Q: What does DFT-PBEsol give for SrLa2ZrO6 (space group R-3)?
A: The elastic stiffness c13 is 37.90 GPa, the elastic stiffness c33 is 135.8 GPa, the elastic stiffness c44 is 42.19 GPa, the ν (Hill average) is 0.272, the isotropic aggregate VP is 5.305 km/s and the vt (polycrystal) is 2.968 km/s.